Computed values

transition-state theory on r²SCAN+rVV10 (no better than guessing on published processes) run on Ge(100)-(2×1):H with one H per dimer atom versus amorphous SiO2 with 4.1 OH nm⁻², initial uptake of SiHCl3 with no inhibitor, precursor pressure of 10 Pa (remark: this method missed its lab check on sticking probabilities; first steps on ideal surfaces, not a film's selectivity; one patch of a glass that a learned potential made; the limits are for a further step that takes 1 s or no time; the slab has a lower form; this approach missed its lab check on selectivity; uptake on SiO2 may be too low) finished: log10(uptake rate on H-terminated Ge / uptake rate on SiO2) at 400 °C (lower bound) = -7.3, log10(uptake rate on H-terminated Ge / uptake rate on SiO2) at 500 °C (lower bound) = -6.1, log10(uptake rate on H-terminated Ge / uptake rate on SiO2) at 600 °C (lower bound) = -5.1, upper limit at 400 °C of log10(uptake rate on H-terminated Ge / uptake rate on SiO2) = -5.3, upper limit at 500 °C of log10(uptake rate on H-terminated Ge / uptake rate on SiO2) = -4.3, upper limit at 600 °C of log10(uptake rate on H-terminated Ge / uptake rate on SiO2) = -3.6